Calculated properties

Task: estimate the transition-state theory on rev-vdW-DF2//r2SCAN+rVV10 result for the reaction HfCl4 → HfCl3* + Cl* at a full inhibitor layer of HCOOH (bound by HCOOH + OH* → CHO2* + H2O; 6.7 per nm²) on amorphous HfO2 with 6.7 OH per nm² (1.19 nm² cell, gas at 10 Pa) (remark: not checked against measurements; from a constrained structure, not a true saddle; one patch of a glass that a learned potential made; other bonds change too; the product can fall back, so it assumes a further step that takes 1 s; with estimated vibrations).
Answer: lg(r_net / s⁻¹) per site, competing pathways excluded, T = 150 °C -21.1, lg(r_net / s⁻¹) per site, competing pathways excluded, T = 250 °C -19.7 and lg(r_net / s⁻¹) per site, competing pathways excluded, T = 350 °C -18.7